Computed values

At the r²SCAN+rVV10 shifted to the HSE06 gap level, C10H14GeN6O4 (space group C2/c) shows a direct-transition absorption onset at α = 1 × 10⁴ cm⁻¹ of 4.03 eV, a computed absorption edge offset above Eg of 0.07 eV, a direct-transition absorption onset at α = 10 × 10⁴ cm⁻¹ of 4.34 eV, a 589 nm absorption coefficient due to k-conserving transitions of 0.00 per μm and an ideal solar cell efficiency for a 0.5 μm thick absorber with direct absorption only of 0.0 %.
At the r²SCAN shifted to the HSE06 gap level, Na2Cu2TeO6 (space group C2/m) shows a direct-transition absorption onset at α = 1 × 10⁴ cm⁻¹ of 3.98 eV, a computed absorption edge offset above Eg of 0.05 eV, a direct-transition absorption onset at α = 10 × 10⁴ cm⁻¹ of 3.99 eV, a 589 nm absorption coefficient due to k-conserving transitions of 0.00 per μm and an ideal solar cell efficiency for a 0.5 μm thick absorber with direct absorption only of 0.0 %.
At the r²SCAN+rVV10 shifted to the HSE06 gap level, Na2SnGeBr6 (space group R3) shows a direct-transition absorption onset at α = 1 × 10⁴ cm⁻¹ of 3.19 eV, a computed absorption edge offset above Eg of 0.04 eV, a direct-transition absorption onset at α = 10 × 10⁴ cm⁻¹ of 3.61 eV, a 589 nm absorption coefficient due to k-conserving transitions of 0.00 per μm and an ideal solar cell efficiency for a 0.5 μm thick absorber with direct absorption only of 2.8 %.
According to r²SCAN shifted to the HSE06 gap, Na6TlF12 (space group R-3) has a direct-transition absorption onset at α = 1 × 10⁴ cm⁻¹ of 3.62 eV, a computed absorption edge offset above Eg of 0.85 eV, a direct-transition absorption onset at α = 10 × 10⁴ cm⁻¹ of 4.01 eV, a 589 nm absorption coefficient due to k-conserving transitions of 0.00 per μm and an ideal solar cell efficiency for a 0.5 μm thick absorber with direct absorption only of 1.5 %.
At the r²SCAN shifted to the HSE06 gap + spin-orbit coupling level, Bi4O5F2 (space group P-1) shows a direct-transition absorption onset at α = 1 × 10⁴ cm⁻¹ of 3.32 eV, a computed absorption edge offset above Eg of 0.25 eV, a direct-transition absorption onset at α = 10 × 10⁴ cm⁻¹ of 3.58 eV, a 589 nm absorption coefficient due to k-conserving transitions of 0.00 per μm and an ideal solar cell efficiency for a 0.5 μm thick absorber with direct absorption only of 2.0 %.
At the r²SCAN+rVV10 shifted to the HSE06 gap level, Li2MgI2Br2 (space group Cmmm) shows a direct-transition absorption onset at α = 1 × 10⁴ cm⁻¹ of 5.30 eV, a computed absorption edge offset above Eg of 0.70 eV, a direct-transition absorption onset at α = 10 × 10⁴ cm⁻¹ of 5.95 eV, a 589 nm absorption coefficient due to k-conserving transitions of 0.00 per μm and an ideal solar cell efficiency for a 0.5 μm thick absorber with direct absorption only of 0.0 %.
According to r²SCAN shifted to the HSE06 gap, cesium tetrafluoroaurate(III) (space group Immm) has a direct-transition absorption onset at α = 1 × 10⁴ cm⁻¹ of 4.80 eV, a computed absorption edge offset above Eg of 0.24 eV, a direct-transition absorption onset at α = 10 × 10⁴ cm⁻¹ of 6.58 eV, a 589 nm absorption coefficient due to k-conserving transitions of 0.00 per μm and an ideal solar cell efficiency for a 0.5 μm thick absorber with direct absorption only of 0.0 %.
According to r²SCAN+rVV10 shifted to the HSE06 gap, C14H20O8 (space group C2) has a direct-transition absorption onset at α = 1 × 10⁴ cm⁻¹ of 6.83 eV, a computed absorption edge offset above Eg of 0.46 eV, a direct-transition absorption onset at α = 10 × 10⁴ cm⁻¹ of 7.89 eV, a 589 nm absorption coefficient due to k-conserving transitions of 0.00 per μm and an ideal solar cell efficiency for a 0.5 μm thick absorber with direct absorption only of 0.0 %.
At the r²SCAN shifted to the HSE06 gap level, K2AsOF5 (space group I4mm) shows a direct-transition absorption onset at α = 1 × 10⁴ cm⁻¹ of 5.66 eV, a computed absorption edge offset above Eg of 0.08 eV, a direct-transition absorption onset at α = 10 × 10⁴ cm⁻¹ of 8.27 eV, a 589 nm absorption coefficient due to k-conserving transitions of 0.00 per μm and an ideal solar cell efficiency for a 0.5 μm thick absorber with direct absorption only of 0.0 %.
At the r²SCAN shifted to the HSE06 gap + spin-orbit coupling level, K3Na3PbCl8 (space group R-3m) shows a direct-transition absorption onset at α = 1 × 10⁴ cm⁻¹ of 4.63 eV, a computed absorption edge offset above Eg of 0.23 eV, a direct-transition absorption onset at α = 10 × 10⁴ cm⁻¹ of 4.63 eV, a 589 nm absorption coefficient due to k-conserving transitions of 0.00 per μm and an ideal solar cell efficiency for a 0.5 μm thick absorber with direct absorption only of 0.0 %.
At the r²SCAN+rVV10 shifted to the HSE06 gap level, C12H13IN2O4 (space group P21) shows a direct-transition absorption onset at α = 1 × 10⁴ cm⁻¹ of 3.93 eV, a computed absorption edge offset above Eg of 0.39 eV, a direct-transition absorption onset at α = 10 × 10⁴ cm⁻¹ of 4.13 eV, a 589 nm absorption coefficient due to k-conserving transitions of 0.00 per μm and an ideal solar cell efficiency for a 0.5 μm thick absorber with direct absorption only of 0.0 %.
At the r²SCAN shifted to the HSE06 gap level, CsRbZrF6 (space group P-31c) shows a direct-transition absorption onset at α = 1 × 10⁴ cm⁻¹ of 9.11 eV, a computed absorption edge offset above Eg of 0.32 eV, a direct-transition absorption onset at α = 10 × 10⁴ cm⁻¹ of 9.43 eV, a 589 nm absorption coefficient due to k-conserving transitions of 0.00 per μm and an ideal solar cell efficiency for a 0.5 μm thick absorber with direct absorption only of 0.0 %.
According to r²SCAN+rVV10 shifted to the HSE06 gap, cesium tetrathiotungstate (space group Pnma) has a direct-transition absorption onset at α = 1 × 10⁴ cm⁻¹ of 3.08 eV, a computed absorption edge offset above Eg of 0.08 eV, a direct-transition absorption onset at α = 10 × 10⁴ cm⁻¹ of 3.24 eV, a 589 nm absorption coefficient due to k-conserving transitions of 0.00 per μm and an ideal solar cell efficiency for a 0.5 μm thick absorber with direct absorption only of 3.8 %.
According to r²SCAN+U shifted to the HSE06 gap, Zn2FeV3O11 (space group P-1) has a direct-transition absorption onset at α = 1 × 10⁴ cm⁻¹ of 3.51 eV, a computed absorption edge offset above Eg of 0.02 eV, a direct-transition absorption onset at α = 10 × 10⁴ cm⁻¹ of 4.12 eV, a 589 nm absorption coefficient due to k-conserving transitions of 0.00 per μm and an ideal solar cell efficiency for a 0.5 μm thick absorber with direct absorption only of 1.2 %.
According to r²SCAN shifted to the HSE06 gap, SrTi(BO3)2 (space group R-3) has a direct-transition absorption onset at α = 1 × 10⁴ cm⁻¹ of 4.96 eV, a computed absorption edge offset above Eg of 0.13 eV, a direct-transition absorption onset at α = 10 × 10⁴ cm⁻¹ of 5.05 eV, a 589 nm absorption coefficient due to k-conserving transitions of 0.00 per μm and an ideal solar cell efficiency for a 0.5 μm thick absorber with direct absorption only of 0.0 %.
According to r²SCAN+rVV10 shifted to the HSE06 gap, CH8GaN (space group C2/c) has a direct-transition absorption onset at α = 1 × 10⁴ cm⁻¹ of 6.59 eV, a computed absorption edge offset above Eg of 0.17 eV, a direct-transition absorption onset at α = 10 × 10⁴ cm⁻¹ of 6.79 eV, a 589 nm absorption coefficient due to k-conserving transitions of 0.00 per μm and an ideal solar cell efficiency for a 0.5 μm thick absorber with direct absorption only of 0.0 %.
At the r²SCAN+rVV10 shifted to the HSE06 gap level, C16H20CuN4O6 (space group P-1) shows a direct-transition absorption onset at α = 1 × 10⁴ cm⁻¹ of 4.51 eV, a computed absorption edge offset above Eg of 1.00 eV, a direct-transition absorption onset at α = 10 × 10⁴ cm⁻¹ of 4.66 eV, a 589 nm absorption coefficient due to k-conserving transitions of 0.00 per μm and an ideal solar cell efficiency for a 0.5 μm thick absorber with direct absorption only of 0.0 %.
According to r²SCAN+U+rVV10 shifted to the HSE06 gap, Mg2VBr6 (space group C2/m) has a direct-transition absorption onset at α = 1 × 10⁴ cm⁻¹ of 4.58 eV, a computed absorption edge offset above Eg of 0.21 eV, a direct-transition absorption onset at α = 10 × 10⁴ cm⁻¹ of 5.75 eV, a 589 nm absorption coefficient due to k-conserving transitions of 0.00 per μm and an ideal solar cell efficiency for a 0.5 μm thick absorber with direct absorption only of 0.0 %.
According to r²SCAN+U+rVV10 shifted to the HSE06 gap, CoH10As4O16 (space group P-1) has a direct-transition absorption onset at α = 1 × 10⁴ cm⁻¹ of 5.27 eV, a computed absorption edge offset above Eg of 1.02 eV, a direct-transition absorption onset at α = 10 × 10⁴ cm⁻¹ of 6.32 eV, a 589 nm absorption coefficient due to k-conserving transitions of 0.00 per μm and an ideal solar cell efficiency for a 0.5 μm thick absorber with direct absorption only of 0.0 %.
At the r²SCAN shifted to the HSE06 gap + spin-orbit coupling level, RbTlBeBr4 (space group P21/m) shows a direct-transition absorption onset at α = 1 × 10⁴ cm⁻¹ of 4.79 eV, a computed absorption edge offset above Eg of 0.15 eV, a direct-transition absorption onset at α = 10 × 10⁴ cm⁻¹ of 4.82 eV, a 589 nm absorption coefficient due to k-conserving transitions of 0.00 per μm and an ideal solar cell efficiency for a 0.5 μm thick absorber with direct absorption only of 0.0 %.
According to r²SCAN shifted to the HSE06 gap, lammerite (Cu3(AsO4)2) (space group P21/c) has a direct-transition absorption onset at α = 1 × 10⁴ cm⁻¹ of 3.92 eV, a computed absorption edge offset above Eg of 0.13 eV, a direct-transition absorption onset at α = 10 × 10⁴ cm⁻¹ of 3.97 eV, a 589 nm absorption coefficient due to k-conserving transitions of 0.00 per μm and an ideal solar cell efficiency for a 0.5 μm thick absorber with direct absorption only of 0.1 %.
According to r²SCAN shifted to the HSE06 gap, CsSrF3 (space group R-3c) has a direct-transition absorption onset at α = 1 × 10⁴ cm⁻¹ of 8.53 eV, a computed absorption edge offset above Eg of 0.05 eV, a direct-transition absorption onset at α = 10 × 10⁴ cm⁻¹ of 9.45 eV, a 589 nm absorption coefficient due to k-conserving transitions of 0.00 per μm and an ideal solar cell efficiency for a 0.5 μm thick absorber with direct absorption only of 0.0 %.
According to r²SCAN shifted to the HSE06 gap + spin-orbit coupling, C16H36I8N4O4Pb3 (space group P-1) has a direct-transition absorption onset at α = 1 × 10⁴ cm⁻¹ of 3.15 eV, a computed absorption edge offset above Eg of 0.03 eV, a direct-transition absorption onset at α = 10 × 10⁴ cm⁻¹ of 3.19 eV, a 589 nm absorption coefficient due to k-conserving transitions of 0.00 per μm and an ideal solar cell efficiency for a 0.5 μm thick absorber with direct absorption only of 3.1 %.
According to r²SCAN+rVV10 shifted to the HSE06 gap, C18H30F2O2P2 (space group P-1) has a direct-transition absorption onset at α = 1 × 10⁴ cm⁻¹ of 4.00 eV, a computed absorption edge offset above Eg of 0.02 eV, a direct-transition absorption onset at α = 10 × 10⁴ cm⁻¹ of 4.00 eV, a 589 nm absorption coefficient due to k-conserving transitions of 0.00 per μm and an ideal solar cell efficiency for a 0.5 μm thick absorber with direct absorption only of 0.0 %.